DFT results

compound  symmetry  system  method  density of states within about 0.2 eV of the Fermi level [states/eV per atom]
Ag₂Cu₇  #139  (001) facet, film thickness 15.2 Å  LDA  0.310
Ta₅Mo₄Pt  #123  (101) facet, film thickness 9.5 Å  HSE06  0.607
SrLa₂Sn₂  #127  (100) facet, film thickness 9.0 Å  LDA  1.089
Sc₅IrNi₄  #123  (101) facet, film thickness 9.2 Å  PBEsol  0.709
IrBi₂  #12  (001) facet, film thickness 17.5 Å  vdW-DF-C09  0.545
YZrZn₂  #225  (110) facet, film thickness 7.2 Å  HSE06  0.802
LaIrRhAs2  P4/nmm  (100) surface, 4.3 Å film  r2SCAN+D3(BJ)-ATM+SOC  0.435
Sc₄PtCu₂Al  #166  -  HSE06  0.578